First-principles data

1. Sn-alloyed polar Pca2₁ ZrO2 with Sn on 6.25% of cation sites, (001) film at 0% biaxial strain, one quasi-random Zr30Sn2O64 cell, single domain, axis 1 the long one and 3 along the polarization as counted from fluorite: r2SCAN+rVV10 clamped-ion piezoelectric constant e33 0.64 C/m², internal-strain part of the piezoelectric constant e33 -2.69 C/m², clamped-ion elastic constant C33 423 GPa
2. a-Sc2O3, one Ne atom, at one cell's lowest site, centred 2.06 Å from the nearest atom of the undisturbed glass, closest contact Ne to O 2.33 Å, at rest: r2SCAN+rVV10 (remark: a learned potential made the glass) harmonic wavenumber of the guest with the glass held still (highest mode) 290 cm-1, harmonic wavenumber of the guest with the glass held still (2nd highest mode) 230 cm-1, harmonic wavenumber of the guest with the glass held still (3rd highest mode) 170 cm-1
3. theta-Al2O3 [C2/m], N on O's site next to a vacancy of O, charge 0, spin 1/2, on the O site with 3 Al at a mean 1.83 Å and the O site with 4 Al at a mean 1.93 Å, about Cs symmetry, nucleus: N with 4 Al at 1.83 to 1.92 Å, part of the defect, 4.12 Å from the atom with the most spin: DD-PBE0 on HSE06 geometries (remark: this charge is never the stable one) isotropic ¹⁴N hyperfine coupling a 10.6 MHz, axial ¹⁴N hyperfine coupling b (A∥ = a + 2b) 2.00 MHz, quadrupole coupling eQVzz/h of ¹⁴N 1.20 MHz, net spin on the atom (in its Voronoi cell) 0.039 electrons
4. intermediate in the aqueous cleavage of the Si-C bond of SiF3-CH2CH2SiH3 (a cluster model of SiC or SiCO) by F⁻, 3 further explicit waters, etchant at 1 mol/L, associative path; at this point: adduct: B3LYP-D4/C-PCM Si-C distance (bond to the leaving group) 1.904 Å, Si-O distance (new bond) 2.074 Å, angle between the new bond and the bond to the leaving group 179 degrees
5. initially unpassivated tungsten (110) surface with sulfur adsorbed to an areal density of 10.6 atoms/nm², reaction 1/2 S2(g) → S(surface), 0.85 nm² cell: r2SCAN+rVV10 (remark: this method missed its lab check) mean reaction energy (from zero up to this coverage) -3.34 eV, mean reaction energy (from 7.1 per nm² up to this coverage) -2.22 eV
6. rocksalt-structured GaN with 12.5% of its cation sites taken by Zn and 12.5% by Sn, stress-free, one quasi-random Ga36Zn6Sn6N48 cell: r²SCAN (remark: the same calculation in r2SCAN+rVV10 missed its lab check) energy relative to the wurtzite phase 782.3 meV per formula unit
7. HfSiO4 [I4_1/amd], (P_Si + V_O) complex, charge 0, spin 1/2, about Cs symmetry, nucleus: Hf with 7 O at 2.11 to 2.28 Å, 3.58 Å from the atom with the most spin: HSE06 (remark: this charge is never the stable one) net spin on the atom (in its Voronoi cell) 0.198 electrons, net s spin on the atom (in its PAW sphere) 0.003 electrons, net p spin on the atom (in its PAW sphere) 0.005 electrons, net d spin on the atom (in its PAW sphere) 0.127 electrons
8. amorphous HfOF2, reaction Hf(PMe3)2* + 4 F* → Hf vacancy + HfF4(PMe3)2(g) at a top Hf atom (originally bonded to 6 F), 1.39 nm² cell: rev-vdW-DF2//r2SCAN+rVV10 (remark: not checked against measurements; a state may be metastable; one site of one small amorphous model) desorption energy of the etch product 2.72 eV
9. HfZrO4 [Pc], Co on Hf's site, polar orthorhombic phase, Hf and Zr in alternate (001) planes, charge +1, spin 1, about C1 symmetry, nucleus: O with 2 Hf at 2.01 to 2.23 Å and 1 Zr at 2.16 Å, 4.01 Å from the atom with the most spin: DD-PBE0 on HSE06 geometries (remark: a lower, rearranged state exists; the ground state is unsure) isotropic ¹⁷O hyperfine coupling a -3.90 MHz, axial ¹⁷O hyperfine coupling b (A∥ = a + 2b) -3.92 MHz, quadrupole coupling eQVzz/h of ¹⁷O 1.68 MHz, net spin on the atom (in its Voronoi cell) 0.043 electrons
10. aqueous cleavage of the Si-O bond of Si(OH)2F-OH by F⁻ with NH4⁺, 3 further explicit waters, etchant at 1 mol/L, its parts already together, associative path: r2SCAN-D4/SMD//B3LYP-D4 (remark: this method missed its lab check; in ωB97M-V/SMD it lies below a neighboring minimum, so is no barrier from that side) Gibbs energy of the second transition state relative to the separated reactants (2 H transfers, 25 °C) 25.9 kJ/mol
11. BN [F-43m], Fe on B's site, net spin 0 μB at charge +1 and 1 μB at charge 0, in a metastable form at charge 0: DD-r2SCAN (remark: a lower electronic state was found) transition level above valence band (+1/0) 2.18 eV, transition level below conduction band (+1/0) 4.50 eV
12. SiH(NMe2)3 adsorbed on hydroxylated monoclinic HfO2(001), with 7.6 bridging OH per nm², coverage 0.95 per nm², intact: r2SCAN+rVV10 shortest bond from adsorbate H to surface Hf 2.31 Å, shortest hydrogen bond (O-H···N, from the surface's H to the acceptor) 1.83 Å, largest change in Si-N bond length on adsorption 0.031 Å, largest change in C-N bond length on adsorption 0.023 Å, largest change in Si-H bond length on adsorption 0.015 Å